First-principles data

Q: What does PBEsol give for orthorhombic SrMnPtAs2 (F222, No. 22)?
A: The density is 8.187 g/cm³, the mean distance to the nearest neighbour is 2.646 Å, the lattice constant a is 5.821 Å, the lattice constant b is 5.830 Å, the lattice constant c is 11.65 Å and the mean distance from the Pt site to its 4 nearest neighbours is 2.487 Å.

Q: What does revTPSS give for rhombohedral oxygen (R-3m, No. 166) (at 1.5 gigapascals)?
A: The onset of strong absorption (10 per μm) is 6.636 eV, the reflectance at 589 nm is 3.652 %, the refractive index at 589 nm is 1.472, the extinction coefficient at 589 nm is 0.000, the refractive index at 193 nm is 2.105 and the extinction coefficient at 193 nm is 0.049.
Experiment gives O2 (solid) at ambient pressure a refractive index of 1.25 (4 K).